DFT results

formula; case; functional; result
Al/Ni-terminated NiAl(110) with one outermost Al atom replaced by Mg; -; rev-vdW-DF2; "signed vertical distance of Mg above the clean slab's top atoms 0.31 Å; Mg off-centering distance 0.31 Å; shortest Mg–Ni distance 2.63 Å; shortest Mg–Al distance 2.92 Å; Bader net atomic charge Q(Mg) 1.41 e; maximum host-atom displacement Δr_max 0.12 Å"
Mg in place of one Cu atom in the top plane of the Cu(110) surface; -; rev-vdW-DF2; "signed vertical distance of Mg above the clean slab's top atoms 0.40 Å; Mg off-centering distance 0.40 Å; shortest Mg–Cu distance 2.63 Å; Bader net atomic charge Q(Mg) 1.30 e; maximum host-atom displacement Δr_max 0.05 Å"
one Mg atom filling a single Al vacancy 4.9 Å beneath the Al/Sc-terminated (111) facet of Al3Sc; -; rev-vdW-DF2; "signed vertical distance of Mg above the clean slab's top atoms -4.90 Å; Mg off-centering distance 0.03 Å; shortest Mg–Al distance 2.90 Å; shortest Mg–Sc distance 2.94 Å; Bader net atomic charge Q(Mg) 1.33 e; maximum host-atom displacement Δr_max 0.10 Å"
substitutional Mg on one Si site 0.4 Å below the Si-terminated TaSi2(10-12) surface; -; rev-vdW-DF2; "signed vertical distance of Mg above the clean slab's top atoms 0.16 Å; Mg off-centering distance 0.55 Å; shortest Mg–Si distance 2.83 Å; shortest Mg–Ta distance 2.99 Å; Bader net atomic charge Q(Mg) 1.16 e; maximum host-atom displacement Δr_max 0.14 Å"
one Mg atom filling a single Co vacancy 4.3 Å beneath the Co/Si-terminated (100) facet of CoSi; -; rev-vdW-DF2; "signed vertical distance of Mg above the clean slab's top atoms -4.32 Å; Mg off-centering distance 0.05 Å; shortest Mg–Si distance 2.48 Å; shortest Mg–Co distance 2.59 Å; Bader net atomic charge Q(Mg) 1.51 e; maximum host-atom displacement Δr_max 0.22 Å"
Mg in place of one Cu atom 3.5 Å below the Al-terminated θ-CuAl2(001) surface; -; rev-vdW-DF2; "signed vertical distance of Mg above the clean slab's top atoms -3.36 Å; Mg off-centering distance 0.11 Å; shortest Mg–Cu distance 2.48 Å; shortest Mg–Al distance 2.71 Å; Bader net atomic charge Q(Mg) 1.41 e; maximum host-atom displacement Δr_max 0.23 Å"
substitutional Mg on the Si site 3.1 Å below the Ni-terminated δ-Ni2Si(100) surface; cell edges b₀ < a₀ < c₀; rev-vdW-DF2; "signed vertical distance of Mg above the clean slab's top atoms -3.07 Å; Mg off-centering distance 0.03 Å; shortest Mg–Ni distance 2.41 Å; Bader net atomic charge Q(Mg) 1.48 e; maximum host-atom displacement Δr_max 0.17 Å"
substitutional Mg atom in the top layer of Ir(111); -; rev-vdW-DF2; "signed vertical distance of Mg above the clean slab's top atoms 0.53 Å; Mg off-centering distance 0.53 Å; shortest Mg–Ir distance 2.82 Å; Bader net atomic charge Q(Mg) 1.50 e; maximum host-atom displacement Δr_max 0.04 Å"
Al3Ti(110) slab with one Mg atom substituted at the Ti site 4.0 Å below its Al-terminated surface; -; rev-vdW-DF2; "signed vertical distance of Mg above the clean slab's top atoms -3.85 Å; Mg off-centering distance 0.18 Å; shortest Mg–Al distance 2.76 Å; Bader net atomic charge Q(Mg) 1.46 e; maximum host-atom displacement Δr_max 0.29 Å"
substitutional Mg on one Si site 0.4 Å below the Si-terminated NbSi2(10-12) surface; -; rev-vdW-DF2; "signed vertical distance of Mg above the clean slab's top atoms 0.16 Å; Mg off-centering distance 0.56 Å; shortest Mg–Si distance 2.85 Å; shortest Mg–Nb distance 3.00 Å; Bader net atomic charge Q(Mg) 1.09 e; maximum host-atom displacement Δr_max 0.13 Å"
substitutional Mg on one Si site 3.0 Å below the Si-terminated NiSi2(111) surface; -; rev-vdW-DF2; "signed vertical distance of Mg above the clean slab's top atoms -2.98 Å; Mg off-centering distance 0.06 Å; shortest Mg–Ni distance 2.45 Å; shortest Mg–Si distance 2.71 Å; Bader net atomic charge Q(Mg) 1.50 e; maximum host-atom displacement Δr_max 0.19 Å"
Mg substituting for one Mo atom at a depth of 5.0 Å in Si-terminated tetragonal MoSi2(112); -; rev-vdW-DF2; "signed vertical distance of Mg above the clean slab's top atoms -5.00 Å; Mg off-centering distance 0.04 Å; shortest Mg–Si distance 2.65 Å; shortest Mg–Mo distance 3.17 Å; Bader net atomic charge Q(Mg) 1.53 e; maximum host-atom displacement Δr_max 0.19 Å"
Mg substituting for one W atom at a depth of 1.2 Å in Si-terminated tetragonal WSi2(112); structural relaxation displaces magnesium from the site; rev-vdW-DF2; "signed vertical distance of Mg above the clean slab's top atoms -0.12 Å; Mg off-centering distance 1.15 Å; shortest Mg–Si distance 2.67 Å; Bader net atomic charge Q(Mg) 1.48 e; maximum host-atom displacement Δr_max 0.95 Å"
Mg in place of one W atom in the top plane of the W(110) surface; -; rev-vdW-DF2; "signed vertical distance of Mg above the clean slab's top atoms 0.61 Å; Mg off-centering distance 0.61 Å; shortest Mg–W distance 2.90 Å; Bader net atomic charge Q(Mg) 1.34 e; maximum host-atom displacement Δr_max 0.09 Å"